DFT (r2SCAN) gives a free-standing (10-10) slab, 1.12 nm thick, of hexagonal MoP (P-6m2, #187) (thickness: 8 atomic layers, non-equivalent faces, top termination: P, top-side adsorbate: O (ordered, 9.7 atoms/nm²), T = 300 K, J ∥ [1-210]) (remark: not checked against measurements) a ballistic conductance per unit width at E − E_F = -0.2 eV of 6.72 G₀/nm, a ballistic conductance per unit width at E − E_F = -0.1 eV of 6.91 G₀/nm, a ballistic conductance per unit width at E − E_F = +0.1 eV of 7.04 G₀/nm and a ballistic conductance per unit width at E − E_F = +0.2 eV of 7.01 G₀/nm. PBEsol on rescaled r2SCAN geometries gives a free-standing 0.45 nm thick (100) film of HfN (Fm-3m) (2 atomic layers, 300 K, current along [001]) (remark: not checked against measurements) a ballistic conductance per unit width at E − E_F = -0.2 eV of 6.74 G₀/nm, a ballistic conductance per unit width at E − E_F = -0.1 eV of 7.19 G₀/nm, a ballistic conductance per unit width at E − E_F = +0.1 eV of 7.15 G₀/nm and a ballistic conductance per unit width at E − E_F = +0.2 eV of 7.23 G₀/nm. DFT (r2SCAN) predicts that a free-standing (100) slab, 2.9 nm thick, of cubic CTa (Fm-3m, #225) (13-monolayer film, J ∥ [011], 300 K) (remark: not checked against measurements) has a ballistic conductance per unit width at E − E_F = -0.2 eV of 35.6 G₀/nm, a ballistic conductance per unit width at E − E_F = -0.1 eV of 36.9 G₀/nm, a ballistic conductance per unit width at E − E_F = +0.1 eV of 40.0 G₀/nm and a ballistic conductance per unit width at E − E_F = +0.2 eV of 41.6 G₀/nm. RPBE on rescaled r2SCAN geometries predicts that a free-standing (100) slab, 0.2 nm thick, of cubic AlNb3 (Pm-3n, #223) (1 atomic layer, both faces Al/Nb-terminated, T = 300 K, current along the more conductive in-plane <100> axis) (remark: not checked against measurements; functionals differ widely on its moments) has a ballistic conductance per unit width at E − E_F = -0.2 eV of 2.78 G₀/nm, a ballistic conductance per unit width at E − E_F = -0.1 eV of 2.42 G₀/nm, a ballistic conductance per unit width at E − E_F = +0.1 eV of 3.65 G₀/nm and a ballistic conductance per unit width at E − E_F = +0.2 eV of 3.60 G₀/nm.